Calculated properties

Task: estimate the ωB97M-V//r²SCAN+rVV10 result for NO on mono-H-terminated Ge(100)-(2×1), both dimer atoms carrying one H each (coverage 0.78 per nm², reacted: its N on 2 Ge, inserted into a surface bond, and in the surface 1 Ge-Ge bond opened) (remark: not checked against measurements; other products may be lower).
Answer: reactive adsorption energy from the gas (negative if exothermic) -0.41 eV

Task: estimate the HSE06 on r²SCAN geometries result for an In atom (bonded to 6 O; 3.83 Å from the defect) at an O vacancy (charge 0; the missing O was bonded to 2 In and 2 Zn; nearest metals In at 1.6 Å, Zn at 1.9 Å, In at 2.2 Å, Zn at 2.7 Å and In at 3.8 Å) in amorphous In-Zn oxide (In:Zn = 5:1) (remark: such values missed their lab check, which had only other elements; a learned potential made the glass; it may ionize in a larger cell).
Answer: quadrupole coupling C_Q of ¹¹⁵In -190 MHz

Task: estimate the r²SCAN+rVV10//rev-vdW-DF2 result for the reaction SiH4* → SiH3* + H* on Si-terminated tetragonal MoSi2(112) precovered with 6.5 I per nm² (1.24 nm² cell) (remark: the same calculation in rev-vdW-DF2 missed its lab check on clean surfaces' barriers; the layer has a lower arrangement that the search missed; the surface itself rearranges).
Answer: energy of the transition state relative to the gas-phase reactant 0.91 eV

Task: estimate the r²SCAN+rVV10 result for Ca/Ta co-substituted Pca2₁ ZrO$_{2}$ (Ca on 6.25% of cation sites, Ta on 12.5% of cation sites) (mechanically free, single Zr$_{26}$Ta$_{4}$Ca$_{2}$O$_{64}$ SQS, monodomain, long axis as 1, polarization as 3, sign of P taken from the fluorite reference) (remark: not checked against measurements).
Answer: elastic constant C44 80 GPa, elastic constant C55 78 GPa and elastic constant C66 115 GPa

Q: What does B2GP-PLYP-D3(BJ)//ωB97X-D3(BJ) give for the gas-phase dissociative ionization e⁻ + W(CO)4(PMe3) → W(CO)4⁺ + PMe3 + 2 e⁻ (remark: not checked against measurements)?
A: The thermochemical threshold energy at 0 K is 10.76 eV.

Task: estimate the r2SCAN meta-GGA result for interstitial O next to a vacancy of Si in OsSi in Pm-3m (remark: not checked against measurements).
Answer: formation energy relative to that of O on Si's site -0.32 eV, formation energy relative to that of O's most stable site (extreme Os-rich limit, where a native defect costs no energy) 0.29 eV, formation energy relative to that of O's most stable site (extreme Si-rich limit, where a native defect costs no energy) 3.48 eV and formation energy relative to that of O's most stable site (chemical potentials midway between their two extremes) 1.89 eV

Task: estimate the HISS result for an ordinary Si-Si bond near the interface between SiO$_{2}$ and Si(001) (model 3) (1.6 Å into the Si from interface 1, total charge 0, reaction: Si-Si + HCl → Si-Cl + H-Si) (remark: one path at one site in one model; more than one step, with one saddle converged; not checked against measurements).
Answer: energy of the transition state relative to the neutral site alone and HCl in the gas 2.33 eV

Task: estimate the r2SCAN meta-GGA result for an In atom (bonded to 6 O; 2.37 Å from the defect) at interstitial H (charge -1; as a hydroxyl; nearest metals In at 2.4 Å, In at 2.5 Å, In at 2.5 Å, In at 2.6 Å and Ga at 3.0 Å) in amorphous In-Ga-O with In:Ga = 2:1 (remark: not checked against measurements; a learned potential made the glass; metals trap two of the electrons, and in HSE06 such forms are almost never as stable as charge +1; includes a lasting rearrangement of the glass; without the cell's charged background, about 0.2 eV higher per unit of positive charge; with the core hole its sign may differ).
Answer: initial-state In 1s binding-energy shift (relative to its element's mean in the defect-free film) -0.37 eV and initial-state In 1s binding-energy shift (relative to the same atom without the defect) 0.14 eV

Task: estimate the PBEsol on HSE06 geometries result for Sn on Ga's site with added F (charge 0; 2.8 Å into the amorphous InGaZnO4 from the interface; nearest its centre are O at 1.5 Å, Ga at 1.7 Å and O at 1.8 Å) in a stack of amorphous Al2O3 on amorphous InGaZnO4 (remark: atoms' shifts narrowly missed their lab check; one small model of the interface; includes a wider rearrangement of the stack).
Answer: initial-state O 1s binding-energy shift caused by the defect (one atom 1.5 Å from the defect's centre) 0.06 eV, initial-state Ga 2p binding-energy shift caused by the defect (one atom 1.7 Å from the defect's centre) 0.19 eV, initial-state O 1s binding-energy shift caused by the defect (one atom 1.8 Å from the defect's centre) 0.76 eV, initial-state O 1s binding-energy shift caused by the defect (one atom 2.4 Å from the defect's centre) -0.93 eV, initial-state O 1s binding-energy shift caused by the defect (one atom 2.9 Å from the defect's centre) -0.59 eV and initial-state Zn 2p binding-energy shift caused by the defect (one atom 2.9 Å from the defect's centre) -0.45 eV

Q: What does r2SCAN meta-GGA give for the complex formed by interstitial H and N substituting for O in cubic Y$_{2}$O$_{3}$ (C1 geometry, q = 0)?
A: The distance H···O (to the nearest acceptor that the defect's H faces) is 2.181 Å, the bond length N-H (at the defect) is 1.032 Å and the net spin moment is 0 μB.

Q: What does rev-vdW-DF2 give for an antiparallel bilayer of Bi2Se3 in AbCaB CbAcB stacking (stacking listed bottom to top, anions in uppercase) (remark: not checked against measurements)?
A: The electrostatic potential step (vacuum above minus below) is 24.3 mV, the interlayer shear mode of rigid layers is 12.1 cm-1, the interlayer breathing mode of rigid layers is 19.8 cm-1 and the mean electrostatic potential at the upper layer's atoms minus the lower's is 18.5 mV.

Task: estimate the r²SCAN+rVV10 + harmonic transition-state theory on rescaled r²SCAN geometries and vibrations result for Br interstitial migration in Pt in Fm-3m, no. 225 (exposed to HBr and H$_{2}$ at 1 bar each, extrapolated from infinite dilution, ignoring compound formation) (remark: not checked against measurements; run without spin, though r2SCAN would give the crystal moments; the small cell strains the interstitial, raising its energy; the small cell strains the saddle, raising its energy).
Answer: log10 of the permeability in atoms/(m s) (100 °C) -88.8, log10 of the permeability in atoms/(m s) (400 °C) -41.7 and log10 of the permeability in atoms/(m s) (800 °C) -19.7